Formula & Symmetry & Case & Method & Remark & Result \\
\hline
a-InGaZnO$_{4}$ & - & O atom (bonded to 1 In, 1 Ga and 2 Zn; 3.27 Å from the defect) at interstitial H (charge -1; as H on metal; nearest metals In at 1.9 Å, In at 1.9 Å, Ga at 2.8 Å, Ga at 2.8 Å and Zn at 3.2 Å) & DFT-r2SCAN & such values missed their lab check; a learned potential made the glass; usually not the lowest form at this charge; includes a lasting rearrangement of the glass & quadrupole coupling C_Q of ¹⁷O 4.57 MHz; field-gradient asymmetry η 0.23 \\
gaseous ReC5O5 in the saturated vapor over solid Re2(CO)10 & - & molecular solid, space group: C2/c, formula units per primitive cell: 2 & r2SCAN-D4//rev-vdW-DF2 & the same calculation in rev-vdW-DF2 missed its lab check on differences between like compounds; melting and decomposition are ignored; this method overstates metal-organics' vapor pressures, on average over tenfold & mole fraction (at the temperature where the vapor pressure is 1 Torr) 3.2e-11 \\
α-cristobalite SiO2(101) with 4.9 single silanols per nm² & - & C atom (in C7H12HfNS; bonded to H, 2 C and Hf; one of 5 alike) of the adsorbed product of the step O-Hf(C5H5)(NMe2)2* + H2S → O-Hf(C5H5)(NMe2)(SH)* + HNMe2 (earlier: HfCp(NMe2)3 binds at O-H and loses NMe2 as HNMe2), coverage 0.61 per nm² & r2SCAN ΔSCF on r2SCAN+rVV10 geometries & its lab check passed, but had no case like this; the product may have lower forms & core-level C 1s binding energy (from the vacuum level of the adsorbate-free surface, calibrated to one measured line) 290.36 eV \\
transition state in the aqueous cleavage of the In-O bond of InF2(H2O)-OIn(OH)2(H2O) (a cluster model of In2O3) by OH⁻ & - & 3 further explicit waters, etchant at 1 mol/L, hydrolysis; at this point: In-O breaks & B3LYP-D4/C-PCM & - & In-O distance (bond to the leaving group) 2.993 Å; magnitude of the imaginary frequency 111 cm-1 \\
asymmetric 46.4° grain boundary (12 -11 5)/(16 -3 -5) (Σ29) in fluorite CoSi2 & - & - & DFT-r2SCAN & a lower structure may exist & excess volume per area 0.13 Å; shortest Si-Si distance 2.33 Å; shortest Si-Co distance 2.14 Å; shortest Co-Co distance 2.36 Å \\
hafnium metal (Hf) & P6$_{3}$/mmc & point defect O$_\text{i}$, energetically preferred site, O with 6 neighboring Hf, referenced to O$_{2}$ gas & PBEsol on rescaled r2SCAN geometries & the same calculation in r2SCAN missed its lab check on heats of solution & solution energy (without zero-point energy) -5.69 eV; solution energy (with zero-point energy from r2SCAN) -5.66 eV \\
clean TiN(100) & - & reaction [CH3O]* + Ru(EtCp)(dmpd) → dmpd* + [CH3O]Ru(EtCp) (Ru(EtCp)(dmpd) = (2,4-dimethylpentadienyl)(ethylcyclopentadienyl)ruthenium) at a full inhibitor layer of trimethoxy(propyl)silane (bound by Si(nPr)(OMe)3 → SiC5H13O2* + CH3O*; 1.7 per nm²), lateral cell area 1.78 nm², under 10 Pa of gas & transition-state theory on rev-vdW-DF2//r2SCAN+rVV10 & not checked against measurements; from a constrained structure, not a true saddle; its electronic state is in doubt; with estimated vibrations & log10 of the rate constant of the reaction from the adsorbed state in s⁻¹ (250 °C) -37.1 \\
titanium monoaluminide (TiAl) & P4/mmm & interstitial P diffusion, highest saddle point for 3D diffusion, P coordinated by 3 Al and 3 Ti, host Al displaced from lattice sites & DFT-r2SCAN & run without spin, though r2SCAN would give the crystal moments; rough, from a coarse k-mesh & relaxation volume 22.0 Å³ \\
reaction of H$_{3}$O⁺(aq) with the SiO$_{2}$ model cluster Si(OH)$_{3}$-OSiH$_{3}$ that hydrolyzes the Si–O bond & - & with 2 extra explicit water molecules and 1 M etchant, via an associative route & PBE0-D3(BJ)/SMD//B3LYP-D4 & this method missed its lab check; probably too high, as the hydronium must stay beside the bond & Gibbs energy of the reactant complex relative to the separated reactants (25 °C) 18.2 kJ/mol; Gibbs energy of the first transition state relative to the separated reactants (Si-O forms and H transfer, 25 °C) 82.0 kJ/mol; Gibbs energy of the intermediate relative to the separated reactants (adduct, 25 °C) 75.6 kJ/mol; Gibbs energy of the second transition state relative to the separated reactants (Si-O breaks and H transfer, 25 °C) 81.8 kJ/mol; Gibbs energy of the product complex relative to the separated reactants (25 °C) 43.6 kJ/mol \\
gas-phase dissociative ionization e⁻ + HfH(NMe2)2 → Hf(NMe2)2⁺ + H + 2 e⁻ & - & - & PBE0-D3(BJ)//ωB97X-D3(BJ) & not checked against measurements & thermochemical threshold energy at 0 K 8.65 eV \\
zinc monoselenide (ZnSe) & - & (H$_\text{i}$–N$_\text{Se}$) defect complex, charge 0, C3v symmetry, local vibrational mode: the 3rd highest of 4, 2-fold degenerate & DFT-r2SCAN & - & harmonic wavenumber 514 cm-1; harmonic wavenumber (64-site cell, one k-point) 514 cm-1; harmonic wavenumber (D in place of the defect's H) 478 cm-1; harmonic wavenumber (¹⁵N in place of ¹⁴N at the defect's N) 500 cm-1 \\
Ti$_{5}$Ge$_{3}$ & P6$_{3}$/mcm & cell and coordinates from the r²SCAN meta-GGA & PBEsol + Boltzmann transport with a constant mean free path & not checked against measurements & transverse orbital magnetoresistance Δρ/ρ (averaged over three axes, with field times mean free path at 100 T nm) 1.3 %; transverse orbital magnetoresistance Δρ/ρ (averaged over three axes, with field times mean free path at 1000 T nm) 34 %; longitudinal orbital magnetoresistance Δρ/ρ (averaged over three axes, with field times mean free path at 100 T nm) 0.39 %; longitudinal orbital magnetoresistance Δρ/ρ (averaged over three axes, with field times mean free path at 1000 T nm) 9.5 % \\
bond-breaking step that turns adsorbed Hf(NH$_{2}$)Br into adsorbed Hf(NH$_{2}$) plus bromine adatom on Hf/N-terminated HfN(100) & - & - & optB88-vdW//rev-vdW-DF2 & the same calculation in rev-vdW-DF2 missed its lab check; the program warned about an electronic state; the top lies below the separated reactants or products & activation barrier from the adsorbed reactant 0.92 eV \\
gas-phase reaction Ti(OMe)4(NH2Me) → Ti(OMe)4 + MeNH2 & - & - & a collision-limit estimate on CCSD(T)//PBE0-D3(BJ) & not checked against measurements & log10 of an upper bound on the high-pressure rate constant in s⁻¹ (200 °C) 11.6; log10 of an upper bound on the high-pressure rate constant in s⁻¹ (300 °C) 12.8 \\
gas-phase reaction AlMe2(OEt) → AlMe2 + OEt & - & - & a collision-limit estimate on ωB97M-V//PBE0-D3(BJ) & not checked against measurements & log10 of an upper bound on the high-pressure rate constant in s⁻¹ (200 °C) -35.1; log10 of an upper bound on the high-pressure rate constant in s⁻¹ (300 °C) -25.6; log10 of an upper bound on the high-pressure rate constant in s⁻¹ (400 °C) -19.0 \\
CH$_{3}$C(C)CH* dissociation into CH$_{3}$CCH* and C* on the Al/Ni-terminated NiAl(110) surface & - & - & rev-vdW-DF2 & not checked against measurements & reaction energy (each species adsorbed separately) 0.04 eV \\